compound & symmetry & case & functional & remark & result \\
\hline
AlNi$_{3}$ & Pm$\bar{3}$m & He at a vacancy trap on the Ni sublattice & PBEsol on rescaled r²SCAN geometries & not checked against measurements; run without spin, though r2SCAN would give the crystal moments & log₁₀ c$_{v}$ for 50% He trapping at 100 °C (c$_{v}$ in vacancies per host atom) -29.0; log₁₀ c$_{v}$ for 50% He trapping at 400 °C (c$_{v}$ in vacancies per host atom) -16.0; log₁₀ c$_{v}$ for 50% He trapping at 800 °C (c$_{v}$ in vacancies per host atom) -10.0 \\
In-Ga-O in the amorphous phase (In:Ga at. ratio 2:1) & - & In atom (bonded to 5 O; to 6 O without the defect; 2.39 Å from the defect) at an O vacancy (charge 0; the missing O was bonded to 2 In and 1 Ga; nearest metals In at 1.7 Å, Ga at 1.9 Å, In at 2.4 Å, In at 3.4 Å and In at 3.4 Å) & r²SCAN & such values missed their lab check, which had only other elements; a learned potential made the glass; it may ionize in a larger cell; the sign means little, as η is near 1 & ¹¹⁵In C_Q -264 MHz; EFG asymmetry parameter η 0.99 \\
wurtzite Al0.67Sc0.33N with Hf on 8.33% of the cation sites and C on 8.33% of the anion sites & - & stress-free, one quasi-random Al28Sc16Hf4C4N44 cell & HSE & - & longitudinal wave velocity along the c axis at constant electric displacement 7.69 km s⁻¹ \\
In-Zn-O in the amorphous phase (In:Zn at. ratio 1:2) & - & O atom (bonded to 2 In and 2 Zn; 2.82 Å from the defect) at interstitial H (charge -1; as H on metal; nearest metals In at 1.8 Å, Zn at 1.9 Å, Zn at 2.1 Å, In at 2.9 Å and In at 2.9 Å) & LAK on r²SCAN geometries & such values missed their lab check; a learned potential made the glass; usually not the lowest form at this charge & nuclear quadrupole coupling constant C_Q of ¹⁷O 2.28 MHz \\
tetragonal GeO$_{2}$ & - & bromine interstitial defect, ground-state configuration along the migration path & r²SCAN & not checked against measurements & relaxation volume (charge state +1, electron reservoir at the VBM) 25.9 Å^3; charge-state +1 relaxation volume, Fermi level pinned to the conduction band edge 34.1 Å^3 \\
Sb substituting for Si at the coincidence interface of Si-terminated CoSi2(111) with two sheets of graphene & - & one solute atom per 1.10 nm², matched at 3:7 surface cells, rotated by 10.9°, graphene strained by 0.1% and 0.1% & r²SCAN+rVV10 & not checked against measurements; an idealized interface, with no sites tried inside the graphene & segregation energy at the most stable site, relative to a substitutional site in bulk CoSi$_{2}$ (negative = favorable segregation) -2.13 eV \\
amorphous In-Ga oxide (In:Ga = 1:1) & - & In atom (bonded to 5 O at 2.06 to 2.19 Å), defect-free, quenched sample 5 & LAK on r²SCAN geometries & such values missed their lab check, which had only other elements; a learned potential made the glass; the sign means little, as η is near 1 & ¹¹⁵In C_Q -90 MHz \\
decomposition of SiH$_{2}$I$_{2}$* to SiH$_{2}$I* + I* on Ru/Si-terminated RuSi(110) in the CsCl structure type, preloaded with 5.1 I/nm² & - & slab area 0.97 × 10⁻¹⁴ cm² per cell & optB88-vdW//rev-vdW-DF2 & not checked against measurements & reaction energy with each species adsorbed separately -0.28 eV \\
fragmentation of surface-bound Co(CO)$_{3}$(NO) into Co(CO)$_{3}$ and NO adsorbates on Si-terminated CoSi$_{2}$(111) after preadsorption of 5.4 × 10¹⁴ Co atoms/cm² & - & slab area 1.12 × 10⁻¹⁴ cm² per cell & harmonic transition-state theory on RPBE//rev-vdW-DF2 & an adsorbed state may be short-lived; it may split as it lands; may be too fast, as any rise to the separated fragments isn't counted & log10(k$_{f}$/s⁻¹) at 200 °C 7.6; log10(k$_{f}$/s⁻¹) at 300 °C 8.7; log10(k$_{f}$/s⁻¹) at 400 °C 9.4 \\
Pca2₁ HfO$_{2}$ with Sc on 6.25% and W on 3.12% of the cation sites & - & stress-free, single Hf$_{29}$Sc$_{2}$WO$_{64}$ special quasirandom structure, collective polarization reversal through the nonpolar tetragonal intermediate & r²SCAN+rVV10 & - & average displacement of the anions with respect to the cations 0.569 Å; effective charge per anion over the polarization reversal path -1.95 e \\
bare β-Si3N4(0001) & - & F atom (bonded to C, and to Si of the surface) of intact adsorbed CF4, coverage 0.67 per nm² & r²SCAN ΔSCF on r²SCAN+rVV10 geometries & not checked against measurements; the surface is metastable, as it has a lower form; at best metastable, as a reacted form is lower & F 1s BE shift (reference: F attached to C in CF$_{4}$ vapor) -0.29 eV; initial-state contribution to the F 1s core-level shift relative to F bonded to C in gas-phase CF$_{4}$ 2.07 eV; electronic relaxation part of the fluorine 1s XPS shift, referenced to F attached to C in CF$_{4}$ vapour -2.36 eV \\
As vacancy plus Cl close to the interface between Al$_{2}$O$_{3}$ and the cation-terminated (001) face of In$_{0.5}$Ga$_{0.5}$As & - & 2.0 Å into the In$_{0.5}$Ga$_{0.5}$As from interface 1, its upper cation-terminated (001) face against Al$_{2}$O$_{3}$ & r²SCAN & one site in one model; not checked against measurements & binding energy with respect to atomic Cl (positive = exothermic binding), q = +2 → +2 4.82 eV \\
reaction IrCl3* + Si* → IrCl2* + SiCl* on Si-terminated IrSi(011) (axes b < a < c) precovered with 7.6 Si per nm² & - & slab area 1.57 × 10⁻¹⁴ cm² per cell & r²SCAN+rVV10//rev-vdW-DF2 & the same calculation in rev-vdW-DF2 missed its lab check on clean surfaces' barriers; an adsorbed state may be short-lived; it may split as it lands; the surface itself rearranges & barrier height from the separately adsorbed reactants 1.01 eV \\
a-ZrO$_{2}$/a-Al$_{2}$O$_{3}$ stack & - & O vacancy (charge 0; 0.1 Å into the amorphous Al2O3 from the interface; nearest its centre are Al at 1.7 Å, Zr at 2.1 Å and Zr at 2.2 Å) in a stack & PBEsol on HSE06 geometries & atoms' shifts narrowly missed their lab check; one small model of the interface & change in initial-state Al 2p binding energy caused by the defect at one atom 1.7 Å from its centre -0.32 eV; change in initial-state Zr 3d binding energy caused by the defect at one atom 2.1 Å from its centre -0.10 eV; change in initial-state Zr 3d binding energy caused by the defect at one atom 2.2 Å from its centre 0.02 eV; change in initial-state O 1s binding energy caused by the defect at one atom 2.3 Å from its centre 0.18 eV; change in initial-state O 1s binding energy caused by the defect at one atom 2.8 Å from its centre 0.07 eV; defect-induced O 1s core-level binding energy shift (initial-state approximation, single atom at 2.9 Å from the defect centre, lower-valued of 2 groups there) -0.25 eV \\
adsorbate-free Cu(100) surface & - & ordered monolayer of the sulfonic acid C4H10O3S (R-SO3H → RSO3* + ½ H2, R = butyl) & rev-vdW-DF2 & this kind of calculation missed its lab check & surface density that minimises the energy per adsorbed molecule (3.94, 4.51 and 5.26 compared) 4.51 molecules/nm² \\
ZnMgO$_{2}$ & Pmc2$_{1}$ & magnesium-site chromium, ordered alloy, chemical potentials referenced to the elemental phases & r²SCAN with HSE06 band edges & not checked against measurements & defect formation energy with E$_{F}$ halfway between the VBM and CBM 1.39 eV; stable charge state q at midgap E$_{F}$ 2 e \\